| compound | system | functional | remark | result |
|---|---|---|---|---|
| (N, H) co-doped rutile TiO2 (1 O-site N and 1 interstitial H in 8 f.u.) | lowest-energy configuration in the search, zero-stress geometry, symmetry Cm | DFT-PBEsol | not checked against measurements; its symmetry isn't settled | calculated energy gap 2.1 eV |
| P21/c HfO2 with 12.5% of the cations replaced by Lu and 12.5% by Nb | stress-free, Hf24Lu4Nb4O64 SQS supercell, one configuration | DFT-HSE06 | not checked against measurements | calculated energy gap (counting any defect levels) 4.4 eV |
| P42/nmc-phase ZrO2 whose cation sites are 6.25% Pb and whose O sites are 3.12% vacant, the vacancies compensating the dopant | stress-free, Zr30Pb2O62 SQS supercell, one configuration | DFT-HSE06 | not checked against measurements; the tetragonal cell is distorted, and is tetragonal only on average | calculated energy gap (counting any defect levels) 4.8 eV |
| HfO2:Si (Pca2₁, Si on 6.25% of cation sites) | epitaxially strained to the (001) plane of the polar phase at -1% biaxial strain, in its own lowest-energy orientation, single Hf30Si2O64 SQS | HSE06 on r2SCAN+rVV10 geometries | not checked against measurements | calculated energy gap (counting any defect levels) 6.1 eV |
| w-Al0.67Sc0.33N:Lu with Lu at 4.17% of cation sites | 0 GPa, one Al30Sc16Lu2N48 quasirandom supercell, lowest of the unconstrained ferroelectric switching paths found, 48 formula units | HSE06 on r2SCAN+rVV10 geometries | - | calculated energy gap (at the transition state) 4.0 eV |
| wurtzite GaN with In on 33.3% of the cation sites | (0001) film at -2% biaxial strain, one quasi-random Ga32In16N48 cell | DFT-r2SCAN | the same calculation in HSE06 missed its lab check | calculated energy gap (counting any defect levels) 1.3 eV |
| wurtzite GaN with Y on 16.7% of the cation sites | (0001) film at +3% biaxial strain, one quasi-random Ga40Y8N48 cell | HSE06 on r2SCAN+rVV10 geometries | this method missed its lab check | calculated energy gap (counting any defect levels) 2.7 eV |
| Be/O co-substituted wurtzite Al0.67Sc0.33N (8.33% of cation sites Be, 8.33% of anion sites O) | stress-free, Al28Sc16Be4N44O4 SQS supercell, one configuration | DFT-HSE06 | this method missed its lab check | calculated energy gap (counting any defect levels) 4.2 eV |
| polar orthorhombic (Pca21) Hf0.5Zr0.5O2 with La on 6.25% of the cation sites and Ta on 6.25% of the cation sites | stress-free, one quasi-random Hf14Zr14La2Ta2O64 cell, lowest unconstrained path found for polarization reversal in 32 formula units | HSE06 on r2SCAN+rVV10 geometries | - | calculated energy gap (at the transition state) 5.4 eV |
| Ruddlesden-Popper Ca3Hf2O7 | (001) film at -2% biaxial strain, space group Cmc21 | HSE06 on r2SCAN+rVV10 geometries | not checked against measurements | calculated energy gap 6.2 eV |
| w-AlN:Er with Er at 16.7% of cation sites | zero stress, single Al40Er8N48 SQS, homogeneous polarization switching via the nonpolar h-BN-like phase | HSE06 on r2SCAN+rVV10 geometries | 4f levels left out | calculated energy gap (at the transition state) 3.3 eV |
| Gd:ZrO2 in the antipolar Pbca phase, 6.25 cation% Gd, with compensating V_O on 1.56% of O sites | stress-free, Zr30Gd2O63 SQS supercell, one configuration | HSE06 on r2SCAN+rVV10 geometries | not checked against measurements; 4f levels left out | calculated energy gap (counting any defect levels) 4.9 eV |
| zinc-blende phase of GaN in which zinc substitution for 18.8% of the cations is compensated by vacancies on 6.25% of the nitrogen sublattice | stress-free, Ga39Zn9N45 SQS supercell, one configuration | r2SCAN+rVV10 | the same calculation in HSE06 missed its lab check | calculated energy gap (counting any defect levels) 0.9 eV |
| anatase TiO2 with 2 Sr for Ti and 2 O vacancies in 8 formula units | lowest arrangement found, stress-free, space group P-1 | DD-PBE0 on r2SCAN+rVV10 geometries | not checked against measurements; the anatase cell is probably only metastable; the anatase cell is partly reconstructed | calculated energy gap 4.7 eV |
| polar orthorhombic (Pca21) HfO2 with Ti on 6.25% of the cation sites | (111) film at 0% biaxial strain, one quasi-random Hf30Ti2O64 cell, uniform polarization reversal with oxygen crossing the cation planes, through Pbcm | HSE06 on r2SCAN+rVV10 geometries | - | calculated energy gap (at the transition state) 4.7 eV |
| (Mg, O)-codoped zb-Al0.75Sc0.25N (Mg on 4.17% of cation sites, O on 4.17% of anion sites) | stress-free, Al34Sc12Mg2N46O2 SQS supercell, one configuration | HSE06 on r2SCAN+rVV10 geometries | this method missed its lab check | calculated energy gap (counting any defect levels) 3.9 eV |
| tetragonal Hf0.5Zr0.5O2 (P42/nmc) doped with nitrogen on 6.25% of the anion sites, charge-balanced by oxygen vacancies on 3.12% of the O sites | stress-free, Hf16Zr16O58N4 SQS supercell, one configuration | HSE06 on r2SCAN+rVV10 geometries | not checked against measurements | calculated energy gap (counting any defect levels) 5.0 eV |
| a (001) superlattice of perovskite SrTiO3 and CaTiO3 | 1 and 1 cation planes in turn, stress-free, space group Pmc21 | DFT (LDA) | not checked against measurements | calculated energy gap 2.3 eV |
| perovskite BaTiO3 with 2 Ta for Ti and 1 Ba vacancy in 8 formula units | lowest arrangement found, stress-free, space group Cm | HSE06 on r2SCAN+rVV10 geometries | not checked against measurements | calculated energy gap 3.4 eV |
| wurtzite AlN with Er on 33.3% of the cation sites | stress-free, one quasi-random Al32Er16N48 cell | HSE06 on r2SCAN+rVV10 geometries | this method missed its lab check; 4f levels left out | calculated energy gap (counting any defect levels) 4.0 eV |
| rock salt Al0.67Sc0.33N with O on 6.25% of the anion sites and compensating vacancies on 2.08% of the cation sites | stress-free, one quasi-random Al31Sc16N45O3 cell | DFT (LDA) | the same calculation in HSE06 missed its lab check | calculated energy gap (counting any defect levels) 1.2 eV |
| AlN, layered hexagonal, buckling suppressed by constraint, Er dopant on 8.33% of cation sites | stress-free, Al44Er4N48 SQS supercell, one configuration | DFT-r2SCAN | the same calculation in HSE06 missed its lab check; 4f levels left out | calculated energy gap (counting any defect levels) 3.4 eV |
| Ga,Ta co-doped antipolar orthorhombic Pbca Hf0.5Zr0.5O2 with 12.5% Ga and 12.5% Ta on the cation sites | stress-free, Hf12Zr12Ga4Ta4O64 SQS supercell, one configuration | DFT (LDA) | not checked against measurements | calculated energy gap (counting any defect levels) 3.5 eV |
| perovskite-type SrTiO3 with 2 Er on the Ti sublattice and 1 vacancy on the O sublattice per 4 formula units | most stable configuration found, stress-free, Pm symmetry | HSE06 on r2SCAN+rVV10 geometries | not checked against measurements; 4f levels left out | calculated energy gap 4.1 eV |
| Ba:ZrO2 in the antipolar Pbca phase, 3.12 cation% Ba, with compensating V_O on 1.56% of O sites | epitaxially strained to the (001) plane of the polar phase at +2% biaxial strain, in its own lowest-energy orientation, single Zr31BaO63 SQS | DFT-r2SCAN | not checked against measurements | calculated energy gap (counting any defect levels) 4.2 eV |
| polar orthorhombic (Pca21) Hf0.5Zr0.5O2 with Ga on 6.25% of the cation sites and compensating vacancies on 1.56% of the O sites | clamped to the polar phase's (001) plane at +2% biaxial strain, in its own lowest orientation, one quasi-random Hf15Zr15Ga2O63 cell | HSE06 on r2SCAN+rVV10 geometries | not checked against measurements | calculated energy gap (counting any defect levels) 5.1 eV |
| Pca21-phase HfO2 doped with 6.25% La and 6.25% Gd (cation-site basis) and containing 3.12% compensating O vacancies (O-site basis) | 0 GPa, one Hf28La2Gd2O62 quasirandom supercell, lowest of the unconstrained ferroelectric switching paths found, 32 formula units | HSE06 on r2SCAN+rVV10 geometries | 4f levels left out | calculated energy gap (at the transition state) 5.5 eV |
| tetragonal P42/nmc Hf0.5Zr0.5O2 with Ce substituting 12.5% of the cations | epitaxially strained to the (001) plane of the polar phase at -2% biaxial strain, in its own lowest-energy orientation, single Hf14Zr14Ce4O64 SQS | HSE06 on r2SCAN+rVV10 geometries | not checked against measurements | calculated energy gap (counting any defect levels) 4.1 eV |
| Hf0.5Zr0.5O2:Ce (Pca2₁, Ce on 6.25% of cation sites) | (001) layer biaxially strained by -3%, one Hf15Zr15Ce2O64 quasirandom cell, no configurational averaging | DFT (LDA) | not checked against measurements | calculated energy gap (counting any defect levels) 2.3 eV |
| w-Al0.75Sc0.25N:Ga with Ga at 8.33% of cation sites | (0001) layer biaxially strained by 0%, one Al32Sc12Ga4N48 quasirandom cell, no configurational averaging | DFT (LDA) | the same calculation in HSE06 missed its lab check | calculated energy gap (counting any defect levels) 3.4 eV |
| tetragonal P42/nmc ZrO2 with Ce substituting 6.25% of the cations | epitaxially strained to the (111) plane of the polar phase at 0% biaxial strain, in its own lowest-energy orientation, single Zr30Ce2O64 SQS | r2SCAN+rVV10 | not checked against measurements | calculated energy gap (counting any defect levels) 2.7 eV |
| wurtzite AlN with Gd on 16.7% of the cation sites | (0001) film at -1% biaxial strain, one quasi-random Al40Gd8N48 cell, uniform polarization reversal through the layered hexagonal structure | HSE06 on r2SCAN+rVV10 geometries | 4f levels left out | calculated energy gap (at the transition state) 3.4 eV |